First-principles data

Ir(111) with a quarter monolayer of O adsorbed at fcc hollows in a (2×2) pattern, surface Ir atom (bonded to 9 Ir, and to C of the adsorbate; 1.1 Å below the adsorbate-free surface's top heavy atom) beside reacted CF (split into CO (with O from the slab, on Ir) and F (on Ir)), areal coverage of 0.98 per square nanometer | r2SCAN on r2SCAN+rVV10 geometries (remark: other products may be lower) | initial-state Bader charge of Ir (no core hole) 0.10 e | QTAIM charge of Ir in the presence of the core hole, including the hole's charge -0.06 e
single iridium adatom on suspended monolayer MoS₂ (1H polytype) without defects, where the atom settles on the sheet | r2SCAN+rVV10 | Bader partial charge of iridium 0.20 e | atomic moment of iridium by Hirshfeld analysis 0.57 μB | total magnetic moment 1 μB | minimum Ir–S distance 2.22 Å | minimum Ir–Mo distance 2.67 Å